Calculated properties

1. (101) face of alpha-cristobalite SiO2 carrying 4.9 hydroxyls per square nanometre as single silanols, Si atom (in C4H11O2Si; bonded to H and 2 O, and to O of the surface) of the adsorbed product of the step O-Si(OEt)3* → O-SiH(OEt)2* + MeCH=O (earlier: Si(OEt)4 binds at O-H and loses OEt as EtOH), areal coverage of 0.61 per square nanometer: PBEsol ΔSCF on r2SCAN+rVV10 geometries (remark: its lab check passed, but had no case like this; the product may have lower forms) core-level Si 2p3/2 binding energy (from the vacuum level of the adsorbate-free surface, calibrated to one measured line) 108.06 eV, core-level Si 2p3/2 binding-energy shift (relative to the substrate's own line) -0.34 eV
2. bare GaN(10-10), Si atom (in H7NSi3; bonded to 2 H and N, and to N of the surface; one of 2 alike) of reacted trisilylamine (split into H7NSi3 (on N) and 2 × H (on Ga)), coverage 1.01 per nm²: r2SCAN ΔSCF on r2SCAN+rVV10 geometries (remark: its lab check passed, but had no case like this; other products may be lower) core-level Si 2p3/2 binding energy (from the vacuum level of the adsorbate-free surface, calibrated to one measured line) 106.56 eV
3. Si(100)-2×1 surface saturated with H–Si–Si–NH2 dimers, all oriented the same way within a row, surface Si atom (bonded to H and 2 Si, and to F of the adsorbate; 1.6 Å below the adsorbate-free surface's top heavy atom) beside reacted SF6 (split into F4S (with no bond to the surface) and 2 × F (on Si)), areal coverage of 0.85 per square nanometer: PBEsol ΔSCF on r2SCAN+rVV10 geometries (remark: its lab check passed, but had no case like this; other products may be lower) core-level Si 2p3/2 binding energy (from the vacuum level of the adsorbate-free surface, calibrated to one measured line) 104.64 eV, core-level Si 2p3/2 binding-energy shift (relative to the substrate's own line) 1.25 eV
4. Si0.5Ge0.5(100)-(2×1), with one Cl on each dimer atom, surface Si atom (bonded to 3 Ge, and to O of the adsorbate; 3.3 Å below the adsorbate-free surface's top heavy atom) beside reacted RuO4 (split into O2Ru (on Ge and Si), O (on Ge and Si) and O (on Si)), coverage 0.82 per nm²: HSE06 ΔSCF on r2SCAN+rVV10 geometries (remark: its lab check passed, but had no case like this; one random arrangement of the alloy; other products may be lower) core-level Si 2p3/2 binding energy (from the vacuum level of the adsorbate-free surface, calibrated to one measured line) 106.45 eV, core-level Si 2p3/2 binding-energy shift (relative to the substrate's own line) 1.01 eV
5. clean TiN(100), Si atom (in SiH3; bonded to 3 H, and to N of the surface) of the adsorbed product of the step SiH3(NSi2H6) → SiH3* + NSi2H6*, areal coverage of 0.86 per square nanometer: r2SCAN ΔSCF on r2SCAN+rVV10 geometries (remark: its lab check passed, but had no case like this; the program warned about the relaxation's electronic state; the product may have lower forms) core-level Si 2p3/2 binding energy (from the Fermi level, calibrated to one measured line) 101.79 eV
6. bare (0001) face of beta-Si3N4, surface Si atom (bonded to 3 N, and to C of the adsorbate; 0.2 Å below the adsorbate-free surface's top heavy atom) beside reacted HfCp(NMe2)3 (split into C11H22HfN3 (on N and Si) and H (on N)), areal coverage of 0.67 per square nanometer: HSE06 ΔSCF on r2SCAN+rVV10 geometries (remark: its lab check passed, but had no case like this; the surface is metastable, as it has a lower form; other products may be lower) core-level Si 2p3/2 binding energy (from the vacuum level of the adsorbate-free surface, calibrated to one measured line) 106.11 eV, core-level Si 2p3/2 binding-energy shift (relative to the substrate's own line) -0.70 eV
7. amorphous InGaZnO4 with 6.9 OH per nm², Si atom (bonded to 2 H and 2 N, and to O of the surface) of intact adsorbed SiH2(NHtBu)2, coverage 0.43 per nm²: HSE06 ΔSCF on r2SCAN+rVV10 geometries (remark: its lab check passed, but had no case like this; one small patch, and a learned potential made the glass; the surface is metastable, as it has a lower form; a bond of the surface opens) core-level Si 2p3/2 binding energy (from the vacuum level of the adsorbate-free surface, calibrated to one measured line) 105.55 eV
8. clean MgO(100), Si atom (bonded to 4 O, and to O of the surface) of intact adsorbed Si(OEt)4, areal coverage of 0.71 per square nanometer: PBEsol ΔSCF on r2SCAN+rVV10 geometries (remark: its lab check passed, but had no case like this) core-level Si 2p3/2 binding energy (from the vacuum level of the adsorbate-free surface, calibrated to one measured line) 106.91 eV
9. hydroxylated alpha-phase Al2O3 (0001) with 15.3 × 10¹⁴ bridging OH groups per cm², Si atom (in a molecule with no bond to the surface; bonded to N and 3 C) of intact adsorbed trimethyl(pyrrolidino)silane, areal coverage of 0.73 per square nanometer: PBEsol ΔSCF on r2SCAN+rVV10 geometries (remark: its lab check passed, but had no case like this) core-level Si 2p3/2 binding energy (from the vacuum level of the adsorbate-free surface, calibrated to one measured line) 105.06 eV
10. Pd(111) (clean surface), Si atom (in Cl3Si; bonded to 3 Cl, and to 3 Pd of the surface) of reacted SiCl4 (split into Cl3Si (on Pd) and Cl (on Pd)), areal coverage of 0.95 per square nanometer: r2SCAN ΔSCF on r2SCAN+rVV10 geometries (remark: its lab check passed, but had no case like this; other products may be lower) core-level Si 2p3/2 binding energy (from the Fermi level, calibrated to one measured line) 101.07 eV
11. bare diamond(100), with symmetric dimers (2×1), Si atom (in C4H12NSi; bonded to N and 2 C, and to C of the surface) of reacted SiMe3(NMe2) (split into C4H12NSi (on C) and CH3 (on C)), coverage 0.99 per nm²: r2SCAN ΔSCF on r2SCAN+rVV10 geometries (remark: its lab check passed, but had no case like this; other products may be lower) core-level Si 2p3/2 binding energy (from the vacuum level of the adsorbate-free surface, calibrated to one measured line) 106.39 eV
12. clean (0001) surface of hexagonal La2O3, Si atom (in SiH3; bonded to 3 H, and to 2 La of the surface) of reacted Si2H6 (split into SiH3 (on O) and SiH3 (on La)), areal coverage of 0.83 per square nanometer: PBEsol ΔSCF on r2SCAN+rVV10 geometries (remark: its lab check passed, but had no case like this; other products may be lower; a little less sure, as it converged slowly) core-level Si 2p3/2 binding energy (from the vacuum level of the adsorbate-free surface, calibrated to one measured line) 103.83 eV